Simulation summary

Q: What does ωB97M-V//ωB97X-D3(BJ) give for gaseous ClF2 (name: chlorine difluoride)?
A: The Cl 3p share of the orbital emptied by vertical ionization is 61 %, the F 2p share of the orbital emptied by vertical ionization is 38 % and the root-mean-square radius of the orbital emptied by vertical ionization is 1.4 Å.

Task: estimate the PBEsol result for the Ni adatom on Ni/Si-terminated fluorite NiSi2(331) (bulk-terminated, minimum-surface-energy termination) (remark: the same calculation in r2SCAN missed its lab check on pure metals' adatoms; which defect holds an off-stoichiometry is unsure; a lower path may exist; this ideal face wouldn't be stable in equilibrium).
Answer: activation energy of diffusion, formation plus migration (along [-110], stoichiometric crystal at 300 °C) 2.60 eV and activation energy of diffusion, formation plus migration (across [-110], stoichiometric crystal at 300 °C) 3.38 eV